Computed values

InGaZnO₄ in a low-density amorphous state at 5.24 g/cm³, O atom (bonded to 1 In, 1 Ga and 1 Zn at 1.83 to 2.13 Å), non-defective cell, melt-quench realization 6 | r2SCAN with semicore states (remark: such values missed their lab check; a learned potential made the glass) | ¹⁷O NMR quadrupolar coupling parameter C_Q: 5.16 MHz